PET-OMAD-S (machine-learned potential) gives ZnIn4As4S (R3m) an elastic constant C44 of 20.94 GPa, a Poisson's ratio (Hill average) of 0.308, a longitudinal speed of sound in a polycrystal of 4.030 km/s, a transverse speed of sound in a polycrystal of 2.124 km/s and an elastic Debye temperature of 236.7 K.